Simulation summary

r2SCAN+rVV10 gives the (001) surface of monoclinic CsSnCl3 (space group P21/c) (ending in Cl over Sn) an outer atoms move out from slab middle (Cl) of 0.07 Å.
r2SCAN+U gives the (100) facet of CuMnO2 (space group C2/m, monoclinic) (terminated by O over CuMn) an outer atoms move out from slab middle (O) of -0.07 Å.